Simulation summary

r2SCAN+rVV10 run on OH-terminated amorphous HfO2 (6.7 OH nm⁻²), reaction Hf(NMe2)4 → HfC8H24N4(H)* (in which the surface's O-H bond parts, with what it took from the surface in brackets; Hf(NMe2)4 = tetrakis(dimethylamido)hafnium) at a full inhibitor layer of pivalic acid (bound by tBuCOOH + OH* → C5H9O2* + H2O; 3.3 per nm²), less one molecule per cell,, slab cell with a surface area of 1.19 nm² (remark: an unconfirmed saddle; one patch of a glass that a learned potential made) finished: interatomic distance between the reacting nitrogen and hydrogen atoms at the transition state = 1.35 Å, interatomic distance between the reacting oxygen and hydrogen atoms at the transition state = 1.21 Å